(001)-oriented monoclinic HfO2 on amorphous SiO2, Hf atom (bonded to 5 O at 2.00 to 2.63 Å and 1 Hf at 3.24 Å; 1.7 Å from the defect's centre; 1.1 Å into the monoclinic HfO2 from the interface) at an O vacancy (charge 0; 0.7 Å into the monoclinic HfO2 from the interface) in a stack | HSE06 hybrid DFT (remark: one small model of the interface) | IAO atomic charge of hafnium in the electronic ground state: 1.27 e